Computed values

| compound | system | functional | remark | result |
|---|---|---|---|---|
| cyclo[CH2CH2CH2CH2CH]_ads → cyclo[CH2CH2CH2CHCH]_ads + H_ads at the ruthenium (0001) surface | - | r²SCAN+rVV10//rev-vdW-DF2 | not checked against measurements | ΔEr (each adsorbed species calculated separately) -0.63 eV |
| hydroxylated monoclinic-phase HfO2(-111) with a terminal OH density of 2.3 nm⁻², a bridging OH density of 2.3 nm⁻² and 2.3 H2O per nm² | etch step *Hf + *OH + HF(g) + NH3(g) → *Hf-F + H2O(g) + NH3(g) (HF turning OH into H2O, with NH3 as the proton's relay), lateral cell area of 1.31 nm² | rev-vdW-DF2//r²SCAN+rVV10 | not checked against measurements; the product is barely a minimum | reaction energy from the separated reactants to the adsorbed products, before desorption -1.88 eV |